Calculated properties

* RbKLi2Cd2Te4 (C222): MACE-MPA-0 (machine-learned potential) incompressibility 16 GPa